Computed values

Task: estimate the DD-PBE0 on HSE06 geometries result for W replacing Hf (WHf) in o-HfO2 (Pca21, no. 29) (+1 charge state, S = 1/2, symmetry close to C1) (remark: the electron may be partly the host's own).
Answer: net unpaired spin on all hafnium atoms combined 0.03 electrons, net unpaired spin on all oxygen atoms combined 0.21 electrons and net unpaired spin on all tungsten atoms combined 0.75 electrons